Simulation summary

Compound, Symmetry, Case, Functional, Result, experiment
SnCuLaS₃, "Cmcm, #63", -, r²SCAN, mass per unit volume 5.14 g/cm3; cohesion energy 4.56 eV/atom, -
Mn2Ni3Ge3, P63/mcm, no spin, r²SCAN, mass per unit volume 8.44 g/cm3; cohesion energy 4.00 eV/atom; Fermi-level density of states 0.431 per eV per atom, -
NiFeKAs₂, "I-4m2, #119", -, r²SCAN, mass per unit volume 4.86 g/cm3; cohesion energy 3.60 eV/atom; Fermi-level density of states 0.47 per eV per atom, -
RbKBe2O3, Pnma, -, r2SCAN+rVV10, mass per unit volume 3.04 g/cm3; formation energy ΔEcp relative to the most competing phases 8 meV/atom; cohesion energy 4.91 eV/atom, -
Rb3K5Be8O12, Pm, -, r2SCAN+rVV10, mass per unit volume 2.89 g/cm3; formation energy ΔEcp relative to the most competing phases 9 meV/atom; cohesion energy 4.92 eV/atom, -
GeSe₂O₆, "Pa-3, #205", -, r²SCAN, mass per unit volume 4.57 g/cm3; formation energy ΔEcp relative to the most competing phases 5 meV/atom; cohesion energy 4.00 eV/atom, "density = 4.64 g/cm³ (β, cubic, single crystal, X-ray density from lattice parameters)"
LuO₂H, "P6₃mc, #186", -, r2SCAN+D4, mass per unit volume 8.58 g/cm3; formation energy ΔEcp relative to the most competing phases 192 meV/atom, -
Cs2TcI4Cl2, I4/mmm, -, r2SCAN+rVV10, mass per unit volume 4.59 g/cm3; formation energy ΔEcp relative to the most competing phases 23 meV/atom; cohesion energy 3.09 eV/atom, -
Fe₄LiSe₄, "Cmm2, #35", -, r²SCAN, mass per unit volume 4.91 g/cm3; cohesion energy 3.83 eV/atom, -
PdNiGe₂, "Pmc2₁, #26", -, r²SCAN, mass per unit volume 8.76 g/cm3; formation energy ΔEcp relative to the most competing phases 12 meV/atom; cohesion energy 4.46 eV/atom; Fermi-level density of states 0.27 per eV per atom, -
MgSnO2(OH)2, P1, -, r2SCAN+rVV10, mass per unit volume 4.37 g/cm3; formation energy ΔEcp relative to the most competing phases 16 meV/atom; cohesion energy 4.58 eV/atom, -
Ni3ZnB2, P6222, -, r²SCAN, mass per unit volume 7.64 g/cm3; formation energy ΔEcp relative to the most competing phases 44 meV/atom; cohesion energy 4.88 eV/atom; Fermi-level density of states 0.23 per eV per atom, -